r2SCAN predicts that Ba3SnO4 [Pmm2] has a volume per atom of 19.7 A^3/atom.

PBEsol predicts that VPt3Zn2 [P4/mmm] (+0.8% biaxial strain in the (001) plane) has an electronic DOS in a window of about ±0.2 eV centered on the Fermi energy of 0.526 states/eV per atom, a strain energy E_s of 1.648 meV/atom and an average in-plane stress (σ_xx + σ_yy)/2 (tensile > 0) of 2.235 GPa.

HSE06 gives BaN6 [P21/m] a theoretical smallest valence-to-conduction band gap at the same k-point of 5.088 eV.

HSE06 predicts that PbHgSe2 [I-42d] has a formation enthalpy of -0.33 eV atom⁻¹.

MACE-MPA-0 (machine-learned potential) predicts that Fe2Ir [Cmcm] (remark: not the ground state) has a formation enthalpy of 0.02 eV atom⁻¹.

MGGAC predicts that Ca6SO2F6 [P-31m] has a theoretical smallest valence-to-conduction band gap at the same k-point of 5.342 eV.

r²SCAN+rVV10 predicts that InB2N3 [P63/m] has a lattice parameter a of 4.880 Å, a c lattice constant of 6.377 Å, a mass per unit volume of 4.507 g cm⁻³, an average nearest-neighbor distance of 1.560 Å, a smallest first-neighbour distance of nitrogen of 1.466 Å and a first-shell N bond distance (max.) of 1.469 Å.

HSE06+D3 gives CdI2-type HfSe2 (+1.5% uniaxial strain along [0001]) a lattice parameter a of 3.734 Å, a c lattice constant of 6.427 Å, a mass per unit volume of 7.197 g cm⁻³, an average nearest-neighbor distance of 2.660 Å, a smallest first-neighbour distance of selenium of 2.660 Å and a first-shell Se bond distance (max.) of 2.660 Å. Experiment gives unstrained HfSe2 (CdI2 type, P-3m1) a = 3.748 Å. Experiment gives unstrained HfSe2 (P-3m1) a density of 7.46 g/cm³.

PBEsol predicts that Ta4Ir5P5 [I-4] (at 2 GPa) has a direction-averaged hole mass m_h (harmonic mean) of 2.309 m0.

PET-OMAD-S (machine-learned potential) predicts that Hf6PdSn [P3] has a single-crystal elastic constant C44 of 59.48 GPa, a ν_H of 0.311, a speed of sound (longitudinal, polycrystalline) of 3.672 km/s, a S-wave velocity of the polycrystalline material of 1.921 km/s and an elastic Debye temperature θ_D of 234.8 K.

PBEsol gives In4Ga3AlAs8 [P-4m2] a volume per atom of 25.4 A^3/atom.

r2SCAN predicts that In3Ga4Sb3As4 [R3m] (-1% biaxial strain in the (10-10) plane) has a lattice parameter a of 4.295 Å, a c lattice constant of 72.94 Å, a mass per unit volume of 5.554 g cm⁻³, an average nearest-neighbor distance of 2.554 Å, a smallest first-neighbour distance of arsenic of 2.440 Å and a first-shell As bond distance (max.) of 2.629 Å.

PET-OMat-S (machine-learned potential) gives NiAg2Sn4 [C2/m] (remark: without LO-TO splitting) a highest phonon wavenumber at q = 0 (without LO–TO splitting) of 206 cm^-1.

r²SCAN+D3(BJ) predicts that Hf3S3Se2Te [Cm] has a mass per unit volume of 6.868 g cm⁻³, an average nearest-neighbor distance of 2.594 Å, a lattice parameter a of 18.74 Å, a lattice parameter b of 3.619 Å, a c lattice constant of 6.896 Å and a β (conventional cell) of 108.5 °.

PBEsol predicts that Zr4Ru2NiGa [R-3m] (-0.8% uniaxial strain along [0001]) has a volume per atom of 17.0 A^3/atom.

r2SCAN predicts that Ta3Rh5 [Cmmm] (-2.4% biaxial strain in the (010) plane) has an electronic DOS in a window of about ±0.2 eV centered on the Fermi energy of 0.691 states/eV per atom and an average in-plane stress (σ_xx + σ_yy)/2 (tensile > 0) of -10.22 GPa.